Simulation summary

At the harmonic transition-state theory on rev-vdW-DF2 level, Ti(CH₃)₂* dissociation into Ti(CH₂)(CH₃)* and H* on the Si-terminated C49-TiSi₂(021) surface (a < c < b) (remark: this method missed its lab check on barriers; a bond is so stretched that an adsorbate may be little more than its pieces; the barrier may be far too high, as the path may not begin at the reactant's lowest pose) shows a log10 of the forward rate coefficient in s⁻¹ at 200 °C of 7.3, a log10 of the forward rate coefficient in s⁻¹ at 300 °C of 8.3 and a log10 of the forward rate coefficient in s⁻¹ at 400 °C of 9.1. According to harmonic transition-state theory on rev-vdW-DF2, N₂H₄* → NH₂NH* + H* on Rh(111) (remark: this method missed its lab check on barriers) has a log10 of the forward rate coefficient in s⁻¹ at 200 °C of 5.9, a log10 of the forward rate coefficient in s⁻¹ at 300 °C of 7.1, a log10 of the forward rate coefficient in s⁻¹ at 400 °C of 8.0, a common logarithm of the rate constant of the back reaction in s⁻¹ per site, at 300 °C and unit coverages of 3.1 and a log10 of the probability of reaction per surface impingement from the gas at 300 °C of 0.0. According to harmonic transition-state theory on rev-vdW-DF2, the reaction RuO(Cp)* → RuO* + (Cp)* on Ru(0001) (remark: this method missed its lab check on barriers; only an estimate, as no saddle converged) has a log10 of the forward rate coefficient in s⁻¹ at 200 °C of 5.5, a log10 of the forward rate coefficient in s⁻¹ at 300 °C of 6.7, a log10 of the forward rate coefficient in s⁻¹ at 400 °C of 7.6 and a common logarithm of the rate constant of the back reaction in s⁻¹ per site, at 300 °C and unit coverages of 4.1. At the harmonic transition-state theory on rev-vdW-DF2 level, the surface step BH₂OC(CH₃)(CHC(CH₃)(O))* → BHOC(CH₃)(CHC(CH₃)(O))* + H* on the Mo(111) surface (remark: this method missed its lab check on barriers) shows a log10 of the forward rate coefficient in s⁻¹ at 200 °C of 13.0, a log10 of the forward rate coefficient in s⁻¹ at 300 °C of 13.1, a log10 of the forward rate coefficient in s⁻¹ at 400 °C of 13.1, a common logarithm of the rate constant of the back reaction in s⁻¹ per site, at 300 °C and unit coverages of 8.6 and a log10 of the probability of reaction per surface impingement from the gas at 300 °C of 0.0.